Simulation summary

Compound; Space group; Functional; Remark; CBM effective mass [mₑ]
NaInS2; P3m1; DFT-r2SCAN; -; 0.22
Ga2AlP2As; Cm; DFT-PBEsol; doubtful; 0.35
NaC2N2Br; C2/m; DFT-r2SCAN; -; 1.93
NaZnCl3; Cmc21; HSE06+D3(BJ); -; 0.43